| Formula | Space group | Theory | Real dielectric function ε_1(633 nm) | ε_2 at 633 nm |
|---|---|---|---|---|
| ZrTi4N | C2/c, #15 | r2SCAN | 0.28 | 25 |
| Sr2MnCrO6 | Fm-3m, #225 | r2SCAN+U | 8.4 | 2.8 |
| Ba3Au2Sn2 | C2/m, #12 | r2SCAN | 2.8 | 13 |
| Zr6SnTe | Pm-3, #200 | r2SCAN | -4.0 | 22 |